compound	space group	theory	formation energy [eV per atom]
Au2CuAgIn8	I4/mmm	HSE	-0.2